Formula & Case & Theory & Remark & Electronic energy of the quartet relative to the doublet [eV] \\
\hline
gaseous Cr(CO)4(PF3)⁺ & doublet, cation of: tetracarbonyl(trifluorophosphine)chromium & PBE0-D3(BJ)//ωB97X-D3(BJ) & a ground state's spin is unsure & 0.04 \\